DFT results

Task: estimate the r²SCAN+D4 result for a 2D sheet of uranyl metaborate (UB2O6) (C2/c) (thickness of 2 layers).
Answer: cleaving energy 0.36 J/m2

Q: What does r²SCAN+SOC give for a neutral vacant Ta site (site 3 of 5) in Ta11Nb (C2/m) (Ta-rich case, periodic cell with 36 atoms) (remark: doubtful: it includes the strain energy of another functional's geometry)?
A: The E_form is 3.19 eV.

Q: What does LDA give for neutral antisite Br on the Y sublattice in a sheet of yttrium bromide (YBr3) (32-atom supercell)?
A: The total spin magnetic moment of the cell is 2 Bohr magnetons and the largest single-site spin moment (m_max) is 0.707 Bohr magnetons.

Q: What does r²SCAN give for Mo at the Fe position (site 1 of 2) in MnFe4Ni15 (P4/mmm) (with 25% molybdenum)?
A: The N(E) within ~0.4 eV of E_F is 0.644 states/eV per atom, the DOS spin polarization near E_F is -31.93 %, the total spin magnetic moment of the cell is 22.23 Bohr magnetons and the largest single-site spin moment (m_max) is 3.762 Bohr magnetons.

Q: What does PBEsol give for a neutral native N interstitial in CrMoCN (P-3m1) (supercell size: 32 atoms, reference: pure elements)?
A: The E_form is 3.70 eV.

Task: estimate the r²SCAN result for a Ti2TaMn3(101) slab (P4/mmm) (d_slab = 11.3 Å) (remark: doubtful).
Answer: workfunction 3.78 eV

Task: estimate the r²SCAN+rVV10 result for Fe2Al3Si (Fd-3m).
Answer: E_f -0.25 eV atom⁻¹

Q: What does r²SCAN give for MnFeRh4Al2 (P4/mmm)?
A: The N(E) within ~0.4 eV of E_F is 0.188 states/eV per atom, the DOS spin polarization near E_F is 50.39 % and the largest single-site spin moment (m_max) is 3.847 Bohr magnetons.

Q: What does GAM give for a Pt2PdGe4(10-11) slab (R-3m) (d_slab = 10.2 Å)?
A: The N(E) within ~0.2 eV of E_F is 0.432 states/eV per atom.

Task: estimate the r²SCAN result for a slab model of the (100) surface of VZnGa2 (thickness: approx. 9 Å).
Answer: N(E) within ~0.2 eV of E_F 0.458 states/eV per atom, DOS spin polarization near E_F -38.64 % and largest single-site spin moment (m_max) 2.328 Bohr magnetons

Q: What does mTASK give for Mn3AuN (Pm-3m) (remark: not the ground state)?
A: The N(E) within ~0.4 eV of E_F is 0.241 states/eV per atom, the DOS spin polarization near E_F is -15.67 % and the largest single-site spin moment (m_max) is 3.937 Bohr magnetons.

Q: What does TM give for Pd4BiAs3 (Imm2)?
A: The N(E) within ~0.2 eV of E_F is 0.439 states/eV per atom.

Task: estimate the HISS result for Sb substituting for Ir in Nb3Ir (Pm-3n) (1 in 8).
Answer: N(E) within ~0.4 eV of E_F 0.502 states/eV per atom

Task: estimate the PBEsol result for Ba3Zn2P4 (C2/m).
Answer: average volume per atom 24.9 Å^3/atom

Task: estimate the WC result for Li at the Zn position in YRh2Zn3 (P6/mmm) (1/18 substitution).
Answer: N(E) within ~0.4 eV of E_F 0.663 states/eV per atom

Task: estimate the r²SCAN result for Mo at the W position in Ta3W (P4/mmm) (1/8 substitution).
Answer: unit-cell edge length a 4.615 Å, length of lattice vector c 3.264 Å, doped-site bond distance d_avg, averaged over the 8 nearest neighbours 2.818 Å and change in cell volume per atom -0.047 %